According to GGA-PBEsol, In2Ga3P3Bi2 (space group R3m) (on the lattice of In2Ga3As3Bi2) (remark: without LO-TO splitting) has a highest-frequency Γ mode without LO–TO splitting of 319 cm-1.
At the rev-vdW-DF2 level, Pd4CuAuSn4 (space group C2/m) (remark: doubtful: it includes the strain energy of another functional's geometry) shows a mixing energy relative to Pd2AuSn2 and Pd2CuSn2 in the P-3m1 structure of 2.690 meV per atom.
At the GGA-PBEsol level, CdAl2Te2Se2 (space group C2) shows a CBM effective mass of 0.19 m0.
According to HISS, Pb5SnS5Te (space group P3m1) (remark: doubtful) has a computed minimum direct energy gap of 1.254 eV.
At the GGA-PBEsol level, Co4Hf3V (space group Im-3m) shows a mixing energy relative to CoV and CoHf in the Pm-3m structure of 49.41 meV per atom, an isotropic Poisson ratio (VRH) of 0.327, a longitudinal sound speed in the polycrystalline material of 4.725 km s⁻¹, a v_t (polycrystal) of 2.397 km s⁻¹ and a θ_D from elastic constants of 328.9 K.
At the GGA-PBEsol level, Hf2Ta2CN3 (space group Pmmm) (remark: without LO-TO splitting) shows a highest-frequency Γ mode without LO–TO splitting of 683 cm-1.
At the LDA level, MoSi2-type Au2Al shows a minimum optical phonon frequency ω_min at the Γ point (imaginary modes negative) of 93.56 cm-1.
According to RPA@r2SCAN, ordered Hf0.75Zr0.25B (space group Cm) has a mixing energy relative to HfB and ZrB in the Cmcm structure of -0.680 meV per atom.